HSE06+D3 predicts that a 2D sheet of GaSe (two layers, parallel, Se over a deeper Se) has a calculated bandgap energy of 2.30 eV.
WC gives Fe2Co4AlGa in P4/nmm (2 + 2 superlattice) an average DOS within approximately ±0.4 eV of the Fermi level of 0.509 states/eV per atom, a spin polarisation of the electronic states near the Fermi level of -14.25 % and a maximum site-projected spin moment of 2.664 μB.
optB88-vdW predicts that Cu2SrO2 in No. 141 (remark: doubtful: the result may owe much to the strain of another method's geometry) has an average electron effective mass of 1.26 m_e.
LDA gives ordered Ga2Se2Te0.5S0.5 in No. 44 (1 + 1 superlattice) an average electron effective mass of 0.18 m_e.
r²SCAN gives Zr2Ir3Ni3 in Pmmm an average DOS within approximately ±0.4 eV of the Fermi level of 0.760 states/eV per atom.
SevenNet-0 (machine-learned potential) predicts that Ni4Mn2PtFe in No. 38 has a V/N of 11.8 Å3/atom.
vdW-DF-C09 gives BaKSb in No. 194 a hole conductivity effective mass (directional harmonic mean) of 0.153 m_e, a modulus of rigidity (Hill average) of 15.73 GPa, an E_Hill of 39.56 GPa, a C11 of 49.52 GPa, a C12 of 26.74 GPa and a C13 of 9.24 GPa.
SCAN predicts that CoLaGe2Si in No. 107 has a calculated bandgap energy of 0.00 eV.
HISS gives Ga2ZnCu4Mn in No. 123 a magnetization M of 0.52 Bohr magnetons per atom.
M05 predicts that Na2SrCaSb2 in P-4m2 (4 + 4 superlattice) has a calculated bandgap energy of 3.21 eV.
PBEsol gives Zr6Si2BC in Amm2 (2 + 2 superlattice) a V/N of 17.2 Å3/atom.
LDA predicts that NiPtCo4 in No. 191 has a V/N of 11.1 Å3/atom.
HSE06 predicts that SnPdCu in No. 139 has a calculated bandgap energy of 0.00 eV.
PBEsol predicts that VDy2AsO8 in No. 119 (1 + 1 superlattice) has an E_f of -2.69 eV/atom.
PBEsol+DMFT gives NiPt2Pd2Fe3 in No. 107 (1 + 1 superlattice) a largest persistent d-electron local moment in the paramagnet of 2.757 μB and a max. d-shell μ_inst of 2.916 μB.
LDA predicts that ordered Nb3Te0.5S0.5 in No. 200 (1 + 1 superlattice) has an E_f of -0.22 eV/atom.